[DFT-PBEsol] PbGe₃S₄ [Cm, no. 8]: average S-site bond length (6 nearest neighbors) = 2.862 angstrom
[DFT-PBEsol] SnGe₃S₄ [Cm, no. 8]: average S-site bond length (6 nearest neighbors) = 2.829 angstrom